crystal & case & method & remark & distance from the attacked Hf to the leaving N [Å] & distance from the attacked Hf to the molecule's O [Å] & distance from the molecule's O to the transferred H [Å] & distance from the leaving N to the transferred H [Å] \\
\hline
Hf$_2$Si$_2$O$_5$N$_2$ (amorphous) & reaction Hf-N + H2O → Hf-OH + H-N of one molecule with one Hf-N bond, at one 2.08 Å bond picked for a low transition state and for a low product, with the attacked Hf bonded to 3 N and 2 O, and the leaving N to 1 Si and 2 Hf at angles of 97° and 117° to the bond, with the molecule beside it, before it reacts & r2SCAN+rVV10 & a learned potential made the glass; other bonds change too & 2.10 & 3.08 & 1.01 & 1.89 \\